{"compound": "amorphous oxide with a metal composition of In:Ga:Zn = 3:1:2", "system": "Zn atom (bonded to 4 O; 3.19 Å from the defect) at an O vacancy (charge +2; the missing O was bonded to 2 In, 1 Ga and 1 Zn; nearest metals In at 2.0 Å, Ga at 2.1 Å, In at 2.6 Å, Zn at 2.8 Å and Zn at 3.2 Å)", "method": "r2SCAN", "remark": "such values missed their lab check; a learned potential made the glass; includes a lasting rearrangement of the glass", "nuclear quadrupole coupling constant C_Q of ⁶⁷Zn [MHz]": -11.5, "electric-field-gradient (EFG) asymmetry η": 0.73}